First-principles data

D022 Mn3Ga
functional: LDA
remark: doubtful
E_f: -0.01 eV per atom